amorphous InGaZnO4 quenched at 270 K/ps, Ga atom (neighbours O at 1.85, 1.90, 1.97 and 2.02 Å; H at 1.72 Å; nearest metal Ga at 2.88 Å; 1.72 Å from the defect) at interstitial H (charge -1; as H on metal; nearest metals Ga at 1.7 Å, In at 2.0 Å, In at 2.7 Å, Ga at 3.1 Å and Ga at 3.1 Å) by r2SCAN ΔSCF (remark: not checked against measurements; a learned potential made the glass; usually not the lowest form at this charge; without the cell's charged background, about 0.2 eV higher per unit of positive charge) -> XPS chemical shift ΔEb of the Ga 2p level relative to its mean in the defect-free film 0.16 eV